Computed values

FePtNi (P3m1) by EAM (force field) -> minimum optical phonon frequency ω<sub>min</sub> at the Γ point (imaginary modes negative) 74.35 cm⁻¹